Computed values

orthorhombic CuSbTe2 (space group Pnma, #62) | r²SCAN | lowest optical phonon frequency at Γ (imaginary shown as negative): 21.39 1/cm
NiB (space group Cmcm) | GGA-PBEsol | lowest optical phonon frequency at Γ (imaginary shown as negative): 207.8 1/cm
rhombohedral InGa4Sb5 (space group R3m, #160), +2.4% (0001) biaxial strain | CHGNet 0.3.0 (machine-learned potential) | lowest optical phonon frequency at Γ (imaginary shown as negative): 10.49 1/cm
cubic Mn2CoGe (space group F-43m, #216), +1.5% shear deformation between [110] and [001] | r²SCAN (remark: doubtful: the run may have ended in a false, metastable or unconverged electronic or spin state) | lowest optical phonon frequency at Γ (imaginary shown as negative): 146.7 1/cm
trigonal AuIn2SnBi (space group P3m1, #156) | HSE | lowest optical phonon frequency at Γ (imaginary shown as negative): 42.90 1/cm
orthorhombic HfGeO4 (space group Cmmm, #65) | GGA-PBEsol | lowest optical phonon frequency at Γ (imaginary shown as negative): 127.7 1/cm | average high-frequency dielectric constant: 4.686 | polarization-averaged long-wavelength refractive index: 2.165
trigonal TlSbTeO6 (space group P312, #149), +2% (0001) biaxial strain, out-of-plane dimension fixed | r²SCAN | lowest optical phonon frequency at Γ (imaginary shown as negative): 41.14 1/cm | average high-frequency dielectric constant: 3.538 | polarization-averaged long-wavelength refractive index: 1.881 | ne − no: -0.110
monoclinic K2CaZrS4 (space group P2/m, #10) | r²SCAN | lowest optical phonon frequency at Γ (imaginary shown as negative): 70.53 1/cm
orthorhombic W2V3 (space group Fmmm, #69) | r²SCAN | lowest optical phonon frequency at Γ (imaginary shown as negative): 86.69 1/cm
orthorhombic RhAgCu2 (space group Pmm2, #25) | HSE | lowest optical phonon frequency at Γ (imaginary shown as negative): 73.73 1/cm
monoclinic Hf2TiS5Se (space group Cm, #8), +3% [100] uniaxial strain | rVV10 | lowest optical phonon frequency at Γ (imaginary shown as negative): -91.66 1/cm
Fe2GaC (space group C2/m) | HSE (remark: not the ground state) | lowest optical phonon frequency at Γ (imaginary shown as negative): 104.0 1/cm
monoclinic Rb2TeBr4I2 (space group C2/m, #12) | r²SCAN | lowest optical phonon frequency at Γ (imaginary shown as negative): 23.08 1/cm | average high-frequency dielectric constant: 4.054 | polarization-averaged long-wavelength refractive index: 2.014
monoclinic Be2Sn2PAs3 (space group C2, #5), +3% (001) biaxial strain | HSE | lowest optical phonon frequency at Γ (imaginary shown as negative): 91.06 1/cm
tetragonal PbAgO2 (space group P4/mmm, #123) | MACE-MPA-0 (machine-learned potential) | lowest optical phonon frequency at Γ (imaginary shown as negative): -139.7 1/cm
trigonal W2MoGeC4 (space group P3m1, #156) | PET-OMat-S (machine-learned potential) | lowest optical phonon frequency at Γ (imaginary shown as negative): 40.69 1/cm
tetragonal ScMn2Si2 (space group I4/mmm, #139), with the lattice vectors of DyMn2Si2 | MACE-MPA-0 (machine-learned potential) | lowest optical phonon frequency at Γ (imaginary shown as negative): 154.0 1/cm
CuAgZnGeS4 (space group I-4) | LDA | lowest optical phonon frequency at Γ (imaginary shown as negative): 59.65 1/cm
monoclinic Cs2Ag2ThS4 (space group C2/m, #12) | GGA-PBEsol | lowest optical phonon frequency at Γ (imaginary shown as negative): 44.43 1/cm | average high-frequency dielectric constant: 5.746 | polarization-averaged long-wavelength refractive index: 2.397
MoRu5 (space group P-62m) | HSE | lowest optical phonon frequency at Γ (imaginary shown as negative): 160.0 1/cm
cubic NiSi2 (space group Fm-3m, #225), +3.6% (111) biaxial strain, out-of-plane dimension fixed | GFN1-xTB (tight binding) | lowest optical phonon frequency at Γ (imaginary shown as negative): 104.5 1/cm
tetragonal MgLa2Y (space group I-4m2, #119) | HISS | lowest optical phonon frequency at Γ (imaginary shown as negative): 30.27 1/cm
tetragonal Rb2CdBr4 (space group I4/mmm, #139) | r²SCAN | lowest optical phonon frequency at Γ (imaginary shown as negative): 26.82 1/cm
BaRu2Sn (space group R-3m) | GGA-PBEsol | lowest optical phonon frequency at Γ (imaginary shown as negative): 47.94 1/cm
rhombohedral Ba4N2FBr (space group R-3m, #166) | GGA-PBEsol | lowest optical phonon frequency at Γ (imaginary shown as negative): 22.20 1/cm
triclinic PbGeCl2I2 (space group P-1, #2) | rVV10 | lowest optical phonon frequency at Γ (imaginary shown as negative): 28.76 1/cm
hexagonal TiPdGe (space group P-62m, #189), under uniaxial strain of +1% in the [11-20] direction, other dimensions fixed | r²SCAN | lowest optical phonon frequency at Γ (imaginary shown as negative): 78.30 1/cm
tetragonal MgScNO (space group P4/mmm, #123) | GGA-PBEsol | lowest optical phonon frequency at Γ (imaginary shown as negative): 248.6 1/cm | average κL at 300 K: 25.76 W/m-K | lattice thermal conductivity perpendicular to the c axis at 300 K: 26.30 W/m-K | κL,c(300 K): 24.67 W/m-K | isotopically pure lattice thermal conductivity κ_pure at 300 K, averaged over x, y and z: 26.45 W/m-K
tetragonal Sc3GaAlN5 (space group I4mm, #107) | PET-OMat-S (machine-learned potential) | lowest optical phonon frequency at Γ (imaginary shown as negative): 59.79 1/cm
ScPtCuZn (space group F-43m) | GGA-PBEsol | lowest optical phonon frequency at Γ (imaginary shown as negative): 98.07 1/cm
rhombohedral Ge4S3Te (space group R3m, #160) | GGA-PBEsol | lowest optical phonon frequency at Γ (imaginary shown as negative): 43.82 1/cm
CsCl-type MnPd, +2.4% (001) biaxial strain, out-of-plane dimension fixed | GGA-PBEsol (remark: not the ground state) | lowest optical phonon frequency at Γ (imaginary shown as negative): 185.9 1/cm